cristobalite-type GeO2 (P41212), niobium replacing germanium (Nb_Ge), 1-in-8 replacement by HSE06 (remark: doubtful: it includes the strain energy of another functional's geometry) -> substitution energy -1.00 eV
chalcopyrite CdSnAs2 (I-42d), cobalt replacing cadmium (Co_Cd), 1-in-8 replacement by HSE06 (remark: doubtful: it includes the strain energy of another functional's geometry) -> substitution energy 2.21 eV
D022 NbPd3 (I4/mmm), Ca substituting for Nb, 1 in 9 by PBEsol -> substitution energy -0.05 eV
MnAl (Pm-3m), Ag substituting for Al, 1 in 16 by PET-OMat-S (machine-learned potential) -> substitution energy 1.97 eV